[PBEsol on r2SCAN geometries] hafnium carbide (HfC) [Fm-3m], Pt in solid solution, rich limits set by the pure elements or spontaneous vacancies, ignoring other compounds (remark: the same calculation in r2SCAN missed its lab check; this route is in doubt): equilibrium activation energy of diffusion by Hf vacancies, from its most stable site (Hf-rich) = 13.15 eV, equilibrium activation energy of diffusion by Hf vacancies, from its most stable site (C-rich) = 10.50 eV